Computed values

Formula, Symmetry, Case, Method, Result
TaVO₅, "P2₁/m, No. 11", "(010) surface plane, 9.3 Å slab", PBE+U, electron affinity (EA) 4.7 eV
NbMoAl₁₀, "R3̄, No. 148", "gallium incorporated on the aluminum sublattice (next to 9 Al and 3 Mo), 1 out of 40", r²SCAN, density of states within about 0.4 eV of the Fermi energy 0.207 states/eV per atom
CoNi₂Si₆, "Immm, No. 71", -, r²SCAN, theoretical energy gap 0.0 eV
WMoO₆, "Pm, No. 6", "ultrathin sheet, 2-layer", HSE06@PBE, theoretical energy gap 2.2 eV